DFT results

- RbLiPuCl5 (space group C2/c, #15): r²SCAN+rVV10 volume 30.3 Å³/atom
- RhTiF6 (space group P-1): r²SCAN+U volume 13.2 Å³/atom
- Ta6Ru5Pd (space group Immm, #71): r²SCAN volume 15.8 Å³/atom
- Ti5Ga3O (space group P63/mcm, #193): r²SCAN volume 14.4 Å³/atom
- Al(HPO4)(H2PO4)·H2O (space group P21/c, #14): r²SCAN+rVV10 volume 9.0 Å³/atom
- RbAcSeS (space group R3m, #160): r²SCAN+rVV10 volume 34.5 Å³/atom
- C12H10BrNO (space group P-1): r²SCAN+rVV10 volume 10.5 Å³/atom
- NiMn2Te2 (space group Ibam): r²SCAN+rVV10 volume 20.0 Å³/atom
- Rb2K2ZnBi2 (space group R-3m, #166): r²SCAN+rVV10 volume 45.7 Å³/atom
- Na3PuI6 (space group C2, #5): r²SCAN+U volume 40.2 Å³/atom
- TiNi5Ge (space group P4/mmm, #123): r²SCAN volume 12.1 Å³/atom
- CsNaPdH2 (space group I4mm, #107): r²SCAN volume 22.5 Å³/atom
- RaWO4 (space group I41/a, #88): r²SCAN volume 18.0 Å³/atom
- La4Bi2SbSe (space group P2/m, #10): r²SCAN+rVV10 volume 33.9 Å³/atom
- CaFeCmO4 (space group Cmc21, #36): r²SCAN+U volume 12.8 Å³/atom
- KZn2Br5 (space group P21/m, #11): r²SCAN+rVV10 volume 30.5 Å³/atom